Simulation summary

Compound  Case  Functional  Remark  Bader charge of W [e]  Bader volume of W [Å³]  Magnetic moment of W [μB]  Distance from W to its nearest atom [Å]
W substituting for Zr in amorphous Cu50Zr50  averaged over sites  r²SCAN  a learned potential made the glass  -0.76  23.0  0  2.73